Calculated properties

Crystal; Space group; Functional; Total magnetic moment per atom [μB per atom]
triclinic Mn4FeCr3F20; P-1; r2SCAN+U; 0.3